First-principles data

r2SCAN+rVV10 run on SrCaTe₂ (R3̄m) finished: rms displacement of Sr along c at 298 K = 0.108 angstrom, u_rms of Sr perpendicular to c at 298 K = 0.106 angstrom, rms displacement of Ca along c at 298 K = 0.110 angstrom, u_rms of Ca perpendicular to c at 298 K = 0.112 angstrom, rms displacement of Te along c at 298 K = 0.102 angstrom, u_rms of Te perpendicular to c at 298 K = 0.102 angstrom
r2SCAN run on TbIr₂Ge₂ (P4/nmm) finished: rms displacement of Tb along c at 298 K = 0.090 angstrom, u_rms of Tb perpendicular to c at 298 K = 0.090 angstrom, rms displacement of Ir along c at 298 K = 0.075 angstrom, u_rms of Ir perpendicular to c at 298 K = 0.077 angstrom, rms displacement of Ge along c at 298 K = 0.084 angstrom, u_rms of Ge perpendicular to c at 298 K = 0.078 angstrom
r2SCAN+rVV10 run on ZnGaSnSb₃ (Imm2) finished: RMS atomic displacement (Sn, a axis, 298 K) = 0.111 angstrom, r.m.s. amplitude of vibration of tin parallel to the b axis at 298 K = 0.109 angstrom, rms displacement of Sn along c at 298 K = 0.112 angstrom, RMS atomic displacement (Sb, a axis, 298 K) = 0.109 angstrom, r.m.s. amplitude of vibration of antimony parallel to the b axis at 298 K = 0.107 angstrom, rms displacement of Sb along c at 298 K = 0.108 angstrom
r2SCAN run on LiAsF₆·H₂O (Imma) finished: RMS atomic displacement (F, a axis, 298 K) = 0.159 angstrom, r.m.s. amplitude of vibration of fluorine parallel to the b axis at 298 K = 0.151 angstrom, rms displacement of F along c at 298 K = 0.157 angstrom
r2SCAN run on Ca₄NF₅ (Immm) finished: RMS atomic displacement (F, a axis, 298 K) = 0.097 angstrom, r.m.s. amplitude of vibration of fluorine parallel to the b axis at 298 K = 0.111 angstrom, rms displacement of F along c at 298 K = 0.111 angstrom
r2SCAN run on CrFeP (Pnma) finished: RMS atomic displacement (Cr, a axis, 298 K) = 0.062 angstrom, r.m.s. amplitude of vibration of chromium parallel to the b axis at 298 K = 0.062 angstrom, rms displacement of Cr along c at 298 K = 0.058 angstrom, RMS atomic displacement (Fe, a axis, 298 K) = 0.052 angstrom, r.m.s. amplitude of vibration of iron parallel to the b axis at 298 K = 0.051 angstrom, rms displacement of Fe along c at 298 K = 0.051 angstrom
r2SCAN+rVV10 run on Ca₃BiP (Pnma) finished: RMS atomic displacement (Ca, a axis, 298 K) = 0.128 angstrom, r.m.s. amplitude of vibration of calcium parallel to the b axis at 298 K = 0.133 angstrom, rms displacement of Ca along c at 298 K = 0.135 angstrom, RMS atomic displacement (Bi, a axis, 298 K) = 0.121 angstrom, r.m.s. amplitude of vibration of bismuth parallel to the b axis at 298 K = 0.128 angstrom, rms displacement of Bi along c at 298 K = 0.131 angstrom
r2SCAN run on Cu₂As (P4/nmm) finished: rms displacement of Cu along c at 298 K = 0.104 angstrom, u_rms of Cu perpendicular to c at 298 K = 0.123 angstrom, rms displacement of As along c at 298 K = 0.084 angstrom, u_rms of As perpendicular to c at 298 K = 0.100 angstrom